Ru(0001)-(1×1)-H with H in all fcc hollows, surface Ru atom (bonded to 2 H and 9 Ru, and to O of the adsorbate; level with the adsorbate-free surface's top heavy atom; one of 3 alike) beside intact adsorbed O2, coverage 0.99 per nm² by r2SCAN on r2SCAN+rVV10 geometries (remark: at best metastable, as a reacted form is lower; a bond of the surface opens) → Bader charge of Ru (ground state) 0.31 e, Bader charge of Ru (with the core hole, counting its charge) -0.01 e, range of the initial-state Ru 3d5/2 shifts over the like atoms (highest less lowest) 0.15 eV
pristine RuAl(110), surface Ru atom (bonded to 6 Al and 4 Ru, and to N of the adsorbate; 0.2 Å above the adsorbate-free surface's top heavy atom) beside reacted SiMe3(NHSiMe3) (split into C5H16NSi2 (on Ru) and CH3 (on Ru)), coverage 1.00 per nm² by r2SCAN on r2SCAN+rVV10 geometries (remark: other products may be lower) → Bader charge of Ru (ground state) -1.53 e, Bader charge of Ru (with the core hole, counting its charge) -1.39 e